Simulation summary

* (10-10) trigonal Br1 Ca2 H3 surface (P-3m1, trigonal), 10.0 Å thick film: BLYP EA 0.74 eV
* (110) orthorhombic Bi2 Ca1 O4 surface (Fdd2, orthorhombic), 8.2 Å thick film: BEEF-vdW EA 2.25 eV
* monoclinic ordered MoS$_{0.5}$SeTe$_{0.5}$ (Cm, monoclinic), nanosheet, 2-layer: HISS (remark: doubtful) EA 4.01 eV
* (11-20) rhombohedral ordered Mg$_{0.2}$Cd$_{0.8}$S surface (R3m, rhombohedral), 8.2 Å thick film: HSE12s EA 3.81 eV
* (100) orthorhombic Ba1 Si1 Sr1 surface (Pnma, orthorhombic), 16.8 Å thick film: BLYP EA 1.61 eV
* (100) tetragonal Cd2 Se1 Te2 Zn1 surface (I-4m2, tetragonal), 4.4 Å thick film: DFT-HSE06 EA 3.26 eV
* (010) monoclinic As3 Ga5 N1 P1 surface (Cm, monoclinic), 5.7 Å thick film: WC EA 4.59 eV
* As2Se3 (P-3m1), sheet, 1 layer: PBEsol+D3(BJ) EA 4.45 eV